crystal & symmetry & case & theory & result \\
\hline
Fe2Pt2NiPd & P1 & - & PBE & electronic DOS in a window of about ±0.4 eV centered on the Fermi energy 0.913 states/eV per atom; near-EF spin polarization -49.80 %; maximum local spin moment 3.049 μB; energy of mixing ΔE_mix (reference states: FePtNi and FePtPd, both in space group Cm) 13.04 meV/atom \\
ThCr2Si2-type LaCo2P2 & - & P-site Cl (ClP), 10% Cl & PBE & electronic DOS in a window of about ±0.4 eV centered on the Fermi energy 0.805 states/eV per atom \\